First-principles data

Q: What does r2SCAN+rVV10 give for ZrCl3 (P63/mcm)?
A: The site-resolved spin magnetic moment of Zr is 0.10 μ_B.